Computed values

DFT (r2SCAN) predicts that an O atom (bonded to 3 In and 1 Zn; 3.12 Å from the defect) at interstitial H (charge -1; as a hydroxyl; nearest metals In at 2.5 Å, Ga at 2.6 Å, In at 2.8 Å, In at 2.8 Å and Zn at 2.9 Å) in a-InGaZnO4 (low density, 5.53 g/cc) (remark: such values missed their lab check; a learned potential made the glass; it may ionize in a larger cell; metals trap two of the electrons, and in HSE06 such forms are almost never as stable as charge +1) has a C_Q(¹⁷O) of 2.64 MHz and an EFG asymmetry parameter η of 0.27.
transition-state theory on r2SCAN+rVV10 predicts that the reaction Ru(acac)2(CO)2 → Ru(acac)2(CO)* + CO (Ru(acac)2(CO)2 = bis(acetylacetonato)dicarbonylruthenium) at a full inhibitor layer of (dimethylamino)trimethylsilane (bound by SiMe3(NMe2) + H* → SiC3H9* + C2H7N; 2.8 per nm²) on a-SiO2 with an OH site density of 4.1 sites/nm² (supercell area 1.45 nm², p_gas = 10 Pa) (remark: not checked against measurements; a higher saddle may lie on the way; from a constrained structure, not a true saddle; one patch of a glass that a learned potential made; the slab has a lower form; with estimated vibrations) has an Arrhenius activation energy referenced to the adsorbed state at 250 °C of 3.13 eV, a log10(A / s⁻¹) for the reaction from the adsorbed state at 250 °C of 11.0, a log10 of the surface reaction rate constant relative to the adsorbed state, k in s⁻¹, T = 250 °C of -19.1, a log10 of the reverse rate constant in s⁻¹ at 250 °C of 8.8 and a log10 of the reactive uptake coefficient at 250 °C of -31.1.